First-principles data

r2SCAN+rVV10 predicts that K3CeU2Se6 (C2/m) has a magnetic moment per atom of 0.58 μB/atom. r2SCAN+rVV10 predicts that AlMn3Te6 (Pm) has a magnetic moment per atom of 1.20 μB/atom. r2SCAN+U predicts that MnNbO6Ra2 (I4/mmm) has a magnetic moment per atom of 0.00 μB/atom. r2SCAN predicts that MgCr4S8 (R-3m) has a magnetic moment per atom of 0.77 μB/atom. r2SCAN gives CuInPd14 (Amm2) a magnetic moment per atom of 0.21 μB/atom. r2SCAN predicts that La4RhCu3 (Pmm2) has a magnetic moment per atom of 0.06 μB/atom. r2SCAN+U predicts that CoCsF6Rh (Imma) has a magnetic moment per atom of 0.00 μB/atom. r2SCAN predicts that CoNiV (Cmcm) has a magnetic moment per atom of 0.00 μB/atom.